K2PdAs2 [#63] by r2SCAN+rVV10 → distance to the next valence band 0.54 eV
tetragonal YOF [#129] by r2SCAN → distance to the next valence band 0.32 eV